Calculated properties

Task: estimate the DFT (PBEsol) result for the band of the Si-O stretch of OH bonded to Si (one mode per cell) at the reacting site after the step Hf-O-H* + Ti(OMe)4 → Hf-O-Ti(OMe)3* + MeOH (earlier: HfCl4 binds at O-H and loses Cl as HCl, then H2O replaces the grafted group's Cl with OH, releasing HCl (three times)) on α-cristobalite SiO2(101) with 4.9 single silanols per nm² (1.6 nm² cell) (remark: such values missed their lab check in r2SCAN+rVV10; the product may have lower forms).
Answer: harmonic wavenumber 945 cm-1

Q: What does PBEsol at r2SCAN's lattice give for a N interstitial in BN [F-43m, no. 216] (charge 0, D2 but nearly D2d symmetry, local vibrational mode: the 2nd highest of 2) (remark: may lie within the host's longitudinal optical band)?
A: The harmonic wavenumber is 1364 cm-1.

Q: What does r2SCAN+rVV10 give for a gain peak (mostly the Ge-H stretch of GeH bonded to three Si) in the infrared difference spectrum (after less before, reacting groups only, field normal to the surface, 20 cm-1 line width) of the step O-H* + HfCl4 → O-HfCl3* + HCl on Si0.5Ge0.5(100), with OH on each dimer's Si and H on its Ge, on alternate sides of the row (1.2 nm² cell) (remark: one random arrangement of the alloy; the product may have lower forms)?
A: The harmonic wavenumber is 2081 cm-1.

Task: estimate the HSE06 at r2SCAN's lattice result for a F dopant on a N site neighboring a Be dopant on a Ga site in GaN (charge -1, C1 but nearly Cs symmetry, local vibrational mode: the 3rd highest of 4, in a phonon gap) (remark: its lab check passed, but had no case like this).
Answer: harmonic wavenumber 466 cm-1

Task: estimate the r2SCAN+rVV10 result for the band of the bend of OH bonded to Hf and Si (one mode per cell) at the reacting site before the step O-H* + O-HfCl3* → (O)2HfCl2* + HCl (earlier: HfCl4 binds at O-H and loses Cl as HCl) on fully passivated Si(100)-2×1 with one OH on each dimer atom along one side of the row and one H on each along the other (1.2 nm² supercell).
Answer: harmonic wavenumber 994 cm-1

Task: estimate the DFT (PBEsol) result for the band of the rock of CH2 bonded to C and three Mo (one mode per cell) at the reacting site after the step Et* → CH2=CH2* + H* (earlier: Et is adsorbed alone) on bare molybdenum (110) substrate (1.1 nm² supercell) (remark: such values missed their lab check in r2SCAN+rVV10; the product may have lower forms).
Answer: harmonic wavenumber 661 cm-1

Task: estimate the r2SCAN+rVV10 result for the band of the C-C stretch of CH bonded to two C and Cu (mixed with the C-C stretch of CH bonded to two C; the lower in wavenumber of 2 such; one mode per cell) at the reacting site after the step RuCp2 → Ru(C5H5)* + C5H5* on bare copper (111) substrate (0.9 nm² supercell) (remark: such values missed their lab check in r2SCAN+rVV10; the product may have lower forms).
Answer: harmonic wavenumber 1090 cm-1 and harmonic wavenumber with D in place of H 1034 cm-1

Q: What does r2SCAN+rVV10 give for a gain peak (mostly the C-C stretch of CH bonded to two C) in the infrared difference spectrum (after less before, reacting groups only, field normal to the surface, 20 cm-1 line width) of the step N-H* + SiPh(OMe)3 → N-SiPh(OMe)2* + MeOH on β-Si3N4(0001) with 6.0 NH2 and 6.0 NH per nm² (1.5 nm² cell) (remark: such values missed their lab check in r2SCAN+rVV10; the product may have lower forms)?
A: The harmonic wavenumber is 1139 cm-1.

Task: estimate the HSE06 at r2SCAN's lattice result for a H interstitial neighboring a F dopant on an O site in o-HfO2 [Pca2_1, no. 29] (charge -2, at a 3-fold site of O, C1 symmetry, local vibrational mode: the 3rd highest of 3).
Answer: harmonic wavenumber (96-site cell, one k-point) 889 cm-1

Task: estimate the PBEsol at r2SCAN's lattice result for a Li dopant on a Zn site neighboring a Li dopant on a Zn site in ZnSe (charge 0, Cs symmetry, local vibrational mode: the 2nd highest of 4).
Answer: harmonic wavenumber (64-site cell, one k-point) 411 cm-1

Q: What does r2SCAN+rVV10 give for a gain peak (mostly the scissor of CH2 bonded to C and Si) in the infrared difference spectrum (after less before, reacting groups only, field normal to the surface, 20 cm-1 line width) of the step O-H* + Si(nPr)Cl3 → O-Si(nPr)Cl2* + HCl on hydroxylated α-Al2O3(0001) (15.3 bridging OH/nm²) (1.4 nm² supercell) (remark: such values missed their lab check in r2SCAN+rVV10; the product may have lower forms)?
A: The harmonic wavenumber is 1439 cm-1.

Task: estimate the r2SCAN+rVV10 result for the band of the antisymmetric C-H stretch of CH3 bonded to Al (4 modes per cell) at the reacting site before the step O-H* + O-AlMe2* → (O)2AlMe* + CH4 (earlier: AlMe3 monomer binds at O-H and loses Me as CH4) on amorphous InGaZnO4 slab bearing 6.9 OH per square nanometer of surface (1.2 nm² supercell) (remark: such values missed their lab check in r2SCAN+rVV10; one small patch, and a learned potential made the glass; noisy force constants).
Answer: harmonic wavenumber (intensity-weighted mean) 3060 cm-1, anharmonic wavenumber (Morse estimate) 2931 cm-1 and harmonic wavenumber with D in place of H 2260 cm-1